monoclinic P21/c ZrO2 co-doped with Gd (12.5%) and Nb (12.5%) on the cation sublattice, cell and ions relaxed to zero stress, single Zr24Gd4Nb4O64 SQS cell by r2SCAN+rVV10 => average QTAIM atomic charge of Gd 2.19 e, average QTAIM atomic charge of Zr 2.68 e, average QTAIM atomic charge of Nb 2.87 e, average QTAIM atomic charge of O -1.32 e
elementary step CCCC* → CCC* + C* on Al3Ti(110) with Al termination by RPBE//rev-vdW-DF2 (remark: the surface itself rearranges) => reaction barrier measured from the adsorbed reactant 0.59 eV
solid Fe(tBu-amd)2, molecular crystal, space group Aea2, 2 formula units per primitive cell by r2SCAN-D4//rev-vdW-DF2 (remark: the same calculation in rev-vdW-DF2 missed its lab check on differences between like compounds; melting and decomposition are ignored; this method overstates metal-organics' vapor pressures, on average over tenfold; a very soft mode may overstate the entropy and pressure) => log₁₀[p_vap(25 °C)/Pa] 0.0, log₁₀[p_vap(50 °C)/Pa] 1.6, log₁₀[p_vap(100 °C)/Pa] 4.0, log₁₀[p_vap(150 °C)/Pa] 5.9, solid–vapour equilibrium temperature at 1 Torr 333 K
gaseous GeMe3(OH), name: hydroxytrimethylgermane by r2SCAN-D4//ωB97X-D3(BJ) (remark: not checked against measurements) => vertical ionisation energy (VIE) 9.43 eV, adiabatic ionization energy (AIE) 8.87 eV
(101) surface of α-cristobalite SiO2 with a single-silanol density of 4.9 nm⁻², C atom (in C4H11NSi; bonded to 2 H and N) of the adsorbed product of the step O-SiMe2(NMe2)* + H → O-SiMe2(NMeCH2)* + H2 (earlier: SiMe2(NMe2)2 binds at O-H and loses NMe2 as HNMe2), at a coverage of 0.61/nm² by HSE06 ΔSCF on r2SCAN+rVV10 geometries (remark: not checked against measurements; the product may have lower forms; about the mean of a spin-split line) => C 1s core-level shift with respect to C bound to 3 H and N in gaseous bis(dimethylamino)dimethylsilane -0.40 eV
reaction SiCl2(NH2)(g) + e⁻ → SiCl2⁺(g) + NH2(g) + 2e⁻ by r2SCAN-D4//ωB97X-D3(BJ) (remark: not checked against measurements) => E_th (thermochemical, 0 K) 12.22 eV
SiH2I_ads → SiHI_ads + H_ads on silicon-terminated NiSi2(111) by optB88-vdW//rev-vdW-DF2 (remark: the same calculation in rev-vdW-DF2 missed its lab check) => reaction barrier measured from the adsorbed reactant 0.77 eV
the aqueous cleavage of the Si-Si bond of Si(OH)3-SiH3 (a cluster model of silicon) by HF, 3 further explicit waters, etchant at 1 mol/L, associative path by LC-ωPBE-D3(BJ)/SMD//B3LYP-D4 (remark: this method missed its lab check) => ΔG(separated reactants → reactant complex) at 25 °C 17.4 kJ/mol, Gibbs activation energy ΔG‡ of TS1 measured from the separate reactants (2 H transfers with formation of the Si-F bond, 25 °C) 52.4 kJ/mol, Gibbs free energy of the intermediate (adduct) relative to the separated reactants at 25 °C 40.9 kJ/mol, G(TS2) − G(separated reactants) for Si–Si breaking with 3 H transfers at 25 °C 91.0 kJ/mol, Gibbs free energy change from the separated reactants to the product complex at 25 °C -107.1 kJ/mol
tungsten substituting for titanium at the 180-degree domain wall on (100) in tetragonal BaTiO3, pseudomorphic to SrTiO3, q = +2, defect coordinates (0.5, 0.5, 0.5) referred to the non-polar parent structure, defect coverage of one per 65 Å² of wall by r2SCAN on r2SCAN+rVV10 geometries (remark: not checked against measurements; uncorrected for its images' field, which can attract the wall) => binding energy of the defect to the domain wall, positive for attraction 0.002 eV, absolute difference in defect energy between the two domains 0.000 eV
Mo(110) (clean) vs. a-SiO2 (4.1 OH nm⁻²), initial uptake of MoOF4 after the inhibitor bis(dimethylamino)dimethylsilane (100 Pa; a layer with a one-molecule gap in each cell wherever it stays), under 10 Pa of precursor by transition-state theory on rev-vdW-DF2//r2SCAN+rVV10 (no better than guessing on published processes) (remark: this method missed its lab check on sticking probabilities; first steps on ideal surfaces, not a film's selectivity; one patch of a glass that a learned potential made; the slab has a lower form; this approach missed its lab check on selectivity; uptake on Mo(110) is rough) => lg of the substrate-to-substrate uptake rate ratio, Mo(110) divided by SiO2, T = 250 °C 6.5
an SnS-type monolayer of SnSe, at -4% biaxial strain, in a form with the cell's two metals shifted opposite ways, on the polar form's lattice by r²SCAN (remark: not checked against measurements) => total energy minus that of the polar form 47.66 meV per 4-atom cell
Ge(GeH3)2F-H oxidation at the Ge-H bond (Ge cluster model, oxidant: AcOOH, solvent: water), 1 M etchant, +3 explicit H2O, multi-step oxidation by B3LYP-D4/C-PCM (remark: this method missed its lab check; B3LYP-D4 and ωB97M-V disagree, so the saddle may be misplaced; ωB97M-V's barriers for Ge and SiGe are far above those from measured etch rates) => Gibbs free energy rise ΔG (25 °C, between the two barrier-defining points of ωB97M-V) 85.5 kJ/mol
TiO2/SiO2 superlattice (rutile phase, (100) stacking), layers alternately 5 and 1 cation planes thick, stress-free, space group P2/m, axes in the ideal rutile setting, mechanically clamped single-domain response at 0 K by LDA (remark: the same calculation in r2SCAN+rVV10 missed its lab check; undoped rutile TiO2 comes out much too soft) => ε_r (E ⊥ layers, between ±1 MV/cm) 56.7, induced polarization P_ind (1 MV/cm, E ⊥ layers) 4.93 μC/cm2, capacitive energy density with an electric field of 1 MV/cm across the layers 2.46 J/cm³
Si2CN4 [Aea2], interstitial Na by HSE (remark: a lower state may be missing; the carriers may be the host's own; a further charge may be stable; this method missed its lab check) => sole stable charge state 1 e
gaseous VCl3I, name: trichloroiodovanadium by CCSD(T)//ωB97X-D3(BJ) (remark: not checked against measurements; a large triples correction; probably a little low, as the bonds to iodine come out too short) => vertical first electron affinity 3.39 eV, vertical detachment energy (VDE) of the anion 4.10 eV
N on S's site beside N on S's site in the same plane in free-standing monolayer 2H-MoS2 by r2SCAN+rVV10 + SOC (remark: such values missed their lab check) => (2-/-) level relative to the valence band maximum 1.98 eV, (2-/-) level's depth below the conduction band minimum -0.25 eV, (-1/-2) charge transition level relative to the vacuum level -4.15 eV
pristine Mo(110), reaction [C2H5S]* + MoCl5 → Cl* + [C2H5S]MoCl4 at a full inhibitor layer of ethanethiol (bound by EtSH → C2H5S* + ½ H2; 5.9 per nm²), 10 Pa gas pressure, 1.54 nm² cell by transition-state theory on r2SCAN+rVV10 (remark: not checked against measurements; each molecule is taken to wait as the bound ion; from a constrained structure, not a true saddle; the products lie above the transition state; the top may be a constrained point on the way into the layer; with estimated vibrations) => log10 of the probability of reaction per gas-surface collision at 400 °C 0.0
clean anatase TiO2(101), surface O atom (bonded to 2 Ti, and to Hf of the adsorbate; level with the adsorbate-free surface's top heavy atom; one of 2 alike) beside the adsorbed product of the step HfCl4 → HfCl3* + Cl*, at a coverage of 0.86/nm² by HSE06 ΔSCF on r2SCAN+rVV10 geometries (remark: its lab check passed, but had no case like this; the product may have lower forms) => O 1s XPS binding energy referred to the vacuum level of the surface before adsorption and calibrated to a single measured peak 535.88 eV, E_B(O 1s) − E_B(substrate O 1s) 0.24 eV
polar orthorhombic (Pca21) ZrO2 with Ti on 6.25% of the cation sites, clamped to the polar phase's (001) plane at 0% biaxial strain, in its own lowest orientation, one quasi-random Zr30Ti2O64 cell by r2SCAN+rVV10 => effective coordination number around Ti 5.7, mean interatomic distance from Ti to its bonded neighbors 2.004 Å, effective coordination number around Zr 6.7, mean interatomic distance from Zr to its bonded neighbors 2.143 Å, effective coordination number around O 3.3, mean interatomic distance from O to its bonded neighbors 2.131 Å
amorphous Ga-Zn oxide (Ga:Zn = 1:5), Zn atom (bonded to 4 O; 3.53 Å from the defect) at interstitial H (charge -1; as a hydroxyl; nearest metals Zn at 2.3 Å, Zn at 2.4 Å, Ga at 2.5 Å, Zn at 2.5 Å and Zn at 2.6 Å) by HSE06 on r2SCAN geometries (remark: such values missed their lab check; a learned potential made the glass; it may ionize in a larger cell; metals trap two of the electrons, and in HSE06 such forms are almost never as stable as charge +1; includes a lasting rearrangement of the glass) => C_Q (e²qQ/h) of ⁶⁷Zn -16.6 MHz
H-transfer step from adsorbed CH2CH2I to the Ni(111) surface, CH2CH2I* → CH2CHI* + H* by optB88-vdW//rev-vdW-DF2 (remark: the same calculation in rev-vdW-DF2 missed its lab check; the path may rise further; only an estimate, as no saddle converged; a reactant or product has no intact minimum; further bonds break past the saddle) => reaction barrier measured from the adsorbed reactant 0.04 eV
Ir(111)-(2×2) with 0.25 ML of O in fcc sites, C atom (bonded to H and 2 C, and to Ir of the surface; C-C 1.42 to 1.47 Å, C-surface Ir 2.30 Å; one of 2 alike) of intact adsorbed benzene, at a coverage of 0.98/nm² by RPBE ΔSCF on r2SCAN+rVV10 geometries (remark: its lab check passed, but had no case like this; a bond of the surface opens) => C 1s core-level binding energy relative to E_F (calibrated against one experimental peak) 284.30 eV
a-InGaZnO (In:Ga:Zn = 3:1:2), In atom (bonded to 5 O; to 6 O without the defect; 2.40 Å from the defect) at an O vacancy holding one H (charge +1; as H on metal; the missing O was bonded to 2 In and 1 Ga; nearest metals Ga at 1.8 Å, In at 2.2 Å, In at 2.4 Å, Ga at 3.4 Å and Zn at 3.5 Å) by LAK on r2SCAN geometries (remark: such values missed their lab check, which had only other elements; a learned potential made the glass) => ¹¹⁵In quadrupole coupling C_Q (eQV_zz/h) -180 MHz
a-InGaZnO (In:Ga:Zn = 5:1:3), O atom (bonded to 4 In; 3.73 Å from the defect) at an O vacancy holding two H (charge +2; as one H on metal and a hydroxyl; the missing O was bonded to 3 In and 1 Zn; nearest metals In at 2.0 Å, In at 2.5 Å, In at 2.6 Å, Zn at 2.6 Å and In at 3.6 Å) by r²SCAN (remark: not checked against measurements; a learned potential made the glass; without the cell's charged background, about 0.2 eV higher per unit of positive charge; with the core hole its sign may differ) => initial-state O 1s binding energy relative to the average for oxygen in the defect-free film 0.17 eV, ΔE_B(O 1s, initial state) with respect to the same site in the defect-free cell 0.10 eV
hydrogenated amorphous silicon carbon nitride (SiCN:H) with 39 at.% H (model composition Si36N22C28H54), reaction Si-N + CH3OH → Si-OCH3 + H-N of one molecule with one Si-N bond, at one 1.72 Å bond picked as typical, with the attacked Si bonded to 2 N and 2 C, and the leaving N to 3 Si at angles of 113° and 121° to the bond, before the molecule comes by r2SCAN+rVV10 (remark: the glass is a bond-switching model) => net Bader charge of the silicon atom under attack 2.95 e, net atomic charge of the leaving N from Bader analysis -2.33 e
breakdown of RhCl(CO) already adsorbed on rhodium (111) into RhCl* and CO* by r2SCAN+rVV10//rev-vdW-DF2 (remark: this method puts whole depositions too far uphill; the slab's lower magnetic state isn't used) => energy change of the surface reaction, each species adsorbed on its own 0.51 eV
an adlayer of CH3C on Si-terminated TiSi(210) (axes b < c < a), 0.97 nm² cell by RPBE//rev-vdW-DF2 (remark: not checked against measurements; a forced packing, past saturation) => average formation energy per adsorbed species at 11.3 per square nanometre, relative to CH4 and H2 in the gas phase 3.83 eV
Si(100)-(2×1), with one H on each dimer atom, after replacing 0.8 H per nm² by F, removal of one surface atom as SiF(g), 1.18 nm² cell by RPBE//r2SCAN+rVV10 (remark: not checked against measurements; an upper bound) => energy cost of removal at the easiest site found, with any ligands abstracted from the surface 5.33 eV
two-atom system of uncharged B and C in free space, lowest potential curve found, separated-atom asymptote set to zero by scalar-relativistic PBE0 (remark: not checked against measurements) => interatomic potential energy U(r) at r = 0.05 Å 6368.0 eV, interatomic potential energy U(r) at r = 0.07 Å 4098.8 eV, interatomic potential energy U(r) at r = 0.1 Å 2491.0 eV, interatomic potential energy U(r) at r = 0.125 Å 1783.0 eV, interatomic potential energy U(r) at r = 0.15 Å 1330.2 eV, interatomic potential energy U(r) at r = 0.2 Å 795.1 eV
surface-bound SiHCl3 on silicon-terminated TaSi2(10-12) by r2SCAN+rVV10//rev-vdW-DF2 (remark: the same calculation in rev-vdW-DF2 missed its lab check on binding energies; some starts fell apart, so it may be short-lived) => harmonic free energy of adsorption at 10 Pa and 200 °C 0.78 eV, harmonic free energy of adsorption at 10 Pa and 300 °C 1.01 eV, harmonic free energy of adsorption at 10 Pa and 400 °C 1.24 eV
a-InGaZnO (In:Ga:Zn = 2:1:2), In atom (bonded to 6 O; 3.84 Å from the defect) at an O vacancy (charge 0; the missing O was bonded to 3 In and 1 Ga; nearest metals Ga at 1.8 Å, In at 2.0 Å, In at 2.4 Å, In at 2.5 Å and Ga at 3.5 Å) by HSE06 on r2SCAN geometries (remark: such values missed their lab check, which had only other elements; a learned potential made the glass) => ¹¹⁵In quadrupole coupling C_Q (eQV_zz/h) -218 MHz
amorphous Ga-Zn-O with Ga:Zn = 1:1, O atom (bonded to 2 Ga and 1 Zn; 3.11 Å from the defect) at interstitial H (charge -1; as H on metal; nearest metals Ga at 1.6 Å, Zn at 2.4 Å, Ga at 3.0 Å, Ga at 3.2 Å and Zn at 3.3 Å) by r²SCAN (remark: not checked against measurements; a learned potential made the glass; usually not the lowest form at this charge; without the cell's charged background, about 0.2 eV higher per unit of positive charge; with the core hole its sign may differ) => initial-state O 1s binding energy relative to the average for oxygen in the defect-free film -0.35 eV, ΔE_B(O 1s, initial state) with respect to the same site in the defect-free cell 0.03 eV